DFT results

r²SCAN-D4/SMD//B3LYP-D4 run on aqueous oxidation of the Si-Si bond of Si(SiH3)F2-SiH3 (a cluster model of silicon) by peracetic acid with HF, 3 extra explicit H2O, preassociated etchant at 1 mol/L, multistep oxidation (remark: this method missed its lab check; the change with temperature is unreliable) finished: log10 of the Eyring rate per bond in s⁻¹ (80 °C, 1 mol/L of preassociated etchant) = 6.9